Calculated properties

formula, symmetry, system, method, work function Φ [eV]
YHf5N6 (0 1 0) surface, "C2/m, #12", slab thickness = 4.8 Å, vdW-DF-cx, 3.4
Y2Ga2Se (11-20) surface, "R-3m, #166", slab thickness = 8.2 Å, r2SCAN-L, 3.6
Sr3PdP4, Immm, "(100) surface, 11.5 Å film", DFT-PBEsol, 3.4
TaMo2B2 (1 0 0) surface, "P4/mbm, #127", slab thickness = 6.1 Å, v2-sregTM, 4.5
TiPdZn2 (1 1 0) surface, "F-43m, #216", slab thickness = 6.5 Å, optB88-vdW, 4.5
Sc4FeGa, -, "thin film exposing the (010) face, approximately 12 Å thick, indexed in the unit cell of the ordered structure", DFT-HSE06, 3.3
ZrCu2In (1 1 0) surface, "Fm-3m, #225", slab thickness = 4.5 Å, DFT-HSE06, 3.9
TaIrGe (1 1 0) surface, "F-43m, #216", slab thickness = 6.3 Å, DFT-r2SCAN, 4.4
Y2NBi, P4/nmm, "(100) surface, 6.8 Å film", r2SCAN+rVV10, 3.3
Zr2NbAg, -, "thin film exposing the (110) face, thickness of about 7 Å, with substitution of the outermost Ag by Cd", DFT-PBEsol, 4.3
ZrAg5 (1 1 0) surface, "C2/m, #12", slab thickness = 11.0 Å, SCAN+rVV10, 4.3
ScPd5Zn4, P4/mmm, "(110) surface, 6.7 Å film", DFT-PBEsol, 4.6
Pd6Au5Ag (0 0 1) surface, "P2/m, #10", slab thickness = 20.6 Å, DFT-PBEsol, 5.4
V3Mn (1 1 0) surface, "Fm-3m, #225", slab thickness = 6.1 Å, DFT-PBEsol, 4.8
Sr2PtIn6 (10-10) surface, "P-3m1, #164", slab thickness = 11.4 Å, DFT-HSE06, 3.1
Ti3RuZn2, -, "thin film exposing the (101) face, slab thickness ca. 9 Å, Miller indices {310} in the underlying cubic lattice, Hf substitution at the outermost Ti positions", WC, 3.3